{"formula": "rutile cell of 8 TiO2 formula units with 1 Ti replaced with Al and 1 H inserted interstitially", "case": "lowest-energy ordering identified, epitaxial (001) film strained biaxially by +2%, P1, parent rutile axes with a ≤ b", "xc": "GGA-PBEsol", "remark": "the same calculation in PBEsol on the r2SCAN+rVV10 structure missed its lab check", "optical permittivity along a": 6.06, "optical permittivity along b": 6.16, "optical permittivity along c": 7.37}
{"formula": "perovskite SrTiO3 with 1 Zn for Ti and 2 Ta for Ti in 8 formula units", "case": "lowest arrangement found, stress-free, space group P1, pseudocubic axes a ≤ b ≤ c", "xc": "PBEsol on r2SCAN+rVV10 geometries", "remark": "this method missed its lab check; its symmetry isn't settled", "optical permittivity along a": 5.60, "optical permittivity along b": 5.60, "optical permittivity along c": 5.49}
{"formula": "perovskite-type SrTiO3 in which barium replaces 3 of the strontium atoms in 4 formula units", "case": "lowest arrangement found, (111) film at 0% biaxial strain, space group Pm, pseudocubic axes a ≤ b ≤ c", "xc": "DFT-LDA", "remark": "the same calculation in PBEsol on the r2SCAN+rVV10 structure missed its lab check; for one orientation of the dopants", "optical permittivity along a": 6.34, "optical permittivity along b": 6.27, "optical permittivity along c": 6.27}
{"formula": "perovskite SrTiO3 with 1 Mg and 2 Ta both substituting for Ti per 8 formula units", "case": "most favorable arrangement found, cell and ions relaxed, space group P4, referred to pseudo-cubic axes a ≤ b ≤ c", "xc": "DFT-LDA", "remark": "the same calculation in PBEsol on the r2SCAN+rVV10 structure missed its lab check", "optical permittivity along a": 5.60, "optical permittivity along b": 5.60, "optical permittivity along c": 5.50}
{"formula": "rutile cell of 16 TiO2 formula units with 1 O replaced with N and 1 H inserted interstitially", "case": "most stable of the configurations tested, unstressed, monoclinic Cm, axes as in ideal rutile with a ≤ b", "xc": "GGA-PBEsol", "remark": "the same calculation in PBEsol on the r2SCAN+rVV10 structure missed its lab check; the rutile cell can't hold a distortion that may lower it", "optical permittivity along a": 7.27, "optical permittivity along b": 7.33, "optical permittivity along c": 8.74}
{"formula": "perovskite SrTiO3 with 1 Zr for Ti in 4 formula units", "case": "stress-free, space group P1, pseudocubic axes a ≤ b ≤ c", "xc": "GGA-PBEsol", "remark": "the same calculation in PBEsol on the r2SCAN+rVV10 structure missed its lab check", "optical permittivity along a": 5.62, "optical permittivity along b": 5.62, "optical permittivity along c": 5.46}
{"formula": "rutile-type TiO2 with 1 Hf substituted for Ti per 8 formula units", "case": "coherent (101) epilayer on SnO2 substrate, SG P1, ideal rutile crystal axes", "xc": "GGA-PBEsol", "remark": "the same calculation in PBEsol on the r2SCAN+rVV10 structure missed its lab check; for one orientation of the dopants", "optical permittivity along a": 6.02, "optical permittivity along b": 5.99, "optical permittivity along c": 7.71}
{"formula": "perovskite LaGaO3", "case": "stress-free, space group Pnma, pseudocubic axes a ≤ b ≤ c", "xc": "r2SCAN+rVV10", "remark": "not checked against measurements; from finite fields, so perhaps 2-3% low", "optical permittivity along a": 4.56, "optical permittivity along b": 4.64, "optical permittivity along c": 4.64}
{"formula": "perovskite LaScO3", "case": "(001) film at +2% biaxial strain, space group P21/m, pseudocubic axes a ≤ b", "xc": "DFT-LDA", "remark": "the same calculation in PBEsol on the r2SCAN+rVV10 structure missed its lab check", "optical permittivity along a": 5.14, "optical permittivity along b": 4.97, "optical permittivity along c": 5.14}
{"formula": "Ruddlesden-Popper Sr4Ti3O10 with 4 Ca for Sr in 2 formula units", "case": "lowest arrangement found, stress-free, space group Aea2, the ideal Ruddlesden-Popper cell's axes a ≤ b", "xc": "DFT-LDA", "remark": "the same calculation in PBEsol on the r2SCAN+rVV10 structure missed its lab check; the Ruddlesden-Popper cell can't hold tilts that may lower it", "optical permittivity along a": 5.69, "optical permittivity along b": 5.69, "optical permittivity along c": 5.53}
{"formula": "anatase cell of 16 TiO2 units in which tantalum replaces 1 of the titanium atoms and nitrogen replaces 1 of the oxygen atoms", "case": "lowest-energy configuration found, zero stress, space group Pm, axes of the ideal anatase cell with a ≤ b", "xc": "PBEsol on r2SCAN+rVV10 geometries", "remark": "this method missed its lab check", "optical permittivity along a": 6.80, "optical permittivity along b": 7.07, "optical permittivity along c": 6.32}
{"formula": "4-formula-unit SrTiO3 perovskite supercell with 1 La substituted for Sr and 1 Al for Ti", "case": "lowest arrangement found, (111) film at -2% biaxial strain, space group P1, pseudocubic axes a ≤ b ≤ c", "xc": "PBEsol on r2SCAN+rVV10 geometries", "remark": "this method missed its lab check; for one orientation of the dopants", "optical permittivity along a": 5.63, "optical permittivity along b": 5.77, "optical permittivity along c": 5.70}
{"formula": "rutile-type TiO2 with 2 Ga and 1 Mo substituted on the Ti sublattice per 8-formula-unit cell", "case": "Imm2 symmetry, lowest in energy of the configurations tested, relaxed at zero stress, axes as in ideal rutile (a ≤ b)", "xc": "GGA-PBEsol", "remark": "the same calculation in PBEsol on the r2SCAN+rVV10 structure missed its lab check", "optical permittivity along a": 6.35, "optical permittivity along b": 6.35, "optical permittivity along c": 7.19}
{"formula": "perovskite-type SrTiO3 in which zirconium replaces 1 of the titanium atoms in 4 formula units", "case": "pseudomorphic (001) film on SrMoO3, P1 phase, pseudocubic frame with a ≤ b", "xc": "DFT-LDA", "remark": "the same calculation in PBEsol on the r2SCAN+rVV10 structure missed its lab check; for one orientation of the dopants", "optical permittivity along a": 5.60, "optical permittivity along b": 5.62, "optical permittivity along c": 5.58}
{"formula": "rutile TiO2", "case": "(110) film strained 25% of the way to the lattice of WO2, space group Imma, the ideal rutile cell's axes a ≤ b", "xc": "DFT-LDA", "remark": "the same calculation in PBEsol on the r2SCAN+rVV10 structure missed its lab check", "optical permittivity along a": 7.17, "optical permittivity along b": 7.17, "optical permittivity along c": 8.79}
{"formula": "perovskite-type SrSnO3", "case": "pseudomorphic (001) layer, equibiaxial strain -2%, crystal symmetry P21/m, pseudocubic axis convention a ≤ b", "xc": "PBEsol on r2SCAN+rVV10 geometries", "remark": "this method missed its lab check", "optical permittivity along a": 4.33, "optical permittivity along b": 4.33, "optical permittivity along c": 4.42}